β-Si3N4 (space group P63/m), Ti on Si's site next to a vacancy of N, charge -3, spin 1, on the N site with 3 Si at a mean 1.74 Å, about Cs symmetry, nucleus: N with 3 Si at 1.71 to 1.83 Å, 3.76 Å from the atom with the most spin, mean of 2 alike
functional: r²SCAN on HSE06 geometries
remark: the ground state is unsure
quadrupole coupling eQVzz/h of ¹⁴N: -2.22 MHz
net spin on the atom (in its Voronoi cell): 0.021 electrons